## CoPtPdZn (Pmm2), -2% biaxial strain in the (100) plane
DFT (PBE) results
longest distance from Pd to its first shell of neighbours: 2.837 Å
strain normal to the (100) plane: 1.860 %